At the B2GP-PLYP-D3(BJ)//ωB97X-D3(BJ) level, the gas-phase ion-pair formation e⁻ + InCl2(SMe) → InCl2⁻ + SMe⁺ (rearranged) + e⁻ (remark: not checked against measurements) shows a thermochemical threshold Eth(0 K) of 7.34 eV.
At the CCSD(T)//ωB97X-D3(BJ) level, the gas-phase dissociative ionization e⁻ + SnCl2(NMe2) → SnCl(NMe2)⁺ + Cl + 2 e⁻ (remark: not checked against measurements; a structure keeps a stray imaginary mode) shows a thermochemical threshold Eth(0 K) of 10.07 eV.
At the ωB97M-V//ωB97X-D3(BJ) level, the gas-phase dissociative ionization e⁻ + CoCp(thf) → CoCp + THF⁺ + 2 e⁻ (thf: tetrahydrofuran) (remark: not checked against measurements) shows a thermochemical threshold Eth(0 K) of 10.27 eV.
At the CCSD(T)//ωB97X-D3(BJ) level, the dipolar dissociation (DD) channel e⁻ + TiCl3(OAc) → Cl⁻ + [TiCl2(OAc)]⁺ + e⁻ (gas phase) (remark: not checked against measurements; some of this molecule's thresholds have a large triples correction) shows a thermochemical threshold Eth(0 K) of 7.70 eV.
At the CCSD(T)//ωB97X-D3(BJ) level, the gas-phase dissociative electron attachment e⁻ + Hf(NH2)3(NMe2) → Hf(NH2)3⁻ + NMe2 (remark: not checked against measurements) shows a thermochemical threshold Eth(0 K) of 3.66 eV.
At the B2GP-PLYP-D3(BJ)//ωB97X-D3(BJ) level, the gas-phase ion-pair formation e⁻ + SeH(hmds) → SeH⁻ + hmds⁺ (rearranged) + e⁻ (hmds: bis(trimethylsilyl)amido) (remark: not checked against measurements) shows a thermochemical threshold Eth(0 K) of 6.08 eV.
At the PBE0-D3(BJ)//ωB97X-D3(BJ) level, the gas-phase dissociative ionization e⁻ + Co(CO)2(NO)(thf) → Co(CO)2(thf)⁺ + NO + 2 e⁻ (thf: tetrahydrofuran) (remark: not checked against measurements) shows a thermochemical threshold Eth(0 K) of 7.59 eV.
According to B2GP-PLYP-D3(BJ)//ωB97X-D3(BJ), the gas-phase dissociative ionization e⁻ + Ta(CH2SiMe3)Cl4 → Ta(CH2SiMe3)Cl3⁺ + Cl + 2 e⁻ (remark: not checked against measurements) has a thermochemical threshold Eth(0 K) of 10.31 eV.